rhombohedral BaLuTe₂ (R-3m), keeping the BaLaTe₂ lattice / PBEsol / density of states N(E) averaged over approximately E_F ± 0.2 eV 0.500 states/eV per atom / avg. Fermi velocity v_F 5.250 10⁵ m/s / Drude ħω_p (rms average over x, y and z) 3.582 eV / ħω_p,ab 3.719 eV / ħω_p,c 3.289 eV / (ρλ)_avg over directions 23.53 10⁻¹⁶ Ω m²
Ni7Cu (Fm-3m) / OFR2 / density of states N(E) averaged over approximately E_F ± 0.2 eV 1.235 states/eV per atom / spin polarization near E_F -72.78 % / highest spin magnetic moment among all atomic sites 0.613 μ_B
TaCu2Al (P4/mmm) / HSE06 (remark: doubtful) / density of states N(E) averaged over approximately E_F ± 0.2 eV 0.396 states/eV per atom / avg. Fermi velocity v_F 7.310 10⁵ m/s
tetragonal CaHfNbIr₂ (I-4m2) / PBEsol / density of states N(E) averaged over approximately E_F ± 0.2 eV 0.561 states/eV per atom / Hill shear modulus 46.10 GPa / Young's modulus (Voigt–Reuss–Hill average) 125.2 GPa / c11 202.4 GPa / c12 121.7 GPa / c13 115.6 GPa